InGaZnO4 (IGZO) (P2/m), Ga-on-Zn antisite next to Mg incorporated on the Zn sublattice (Ga_Zn–Mg_Zn), Ga and Zn ordered in rows, charge +1, atom: Ga with 5 O at 1.86 to 2.25 Å, part of the defect by HSE06 ΔSCF on r2SCAN geometries (remark: such values missed their lab check, which had only other elements) → ΔBE(Ga 2p) vs. defect-free bulk 0.64 eV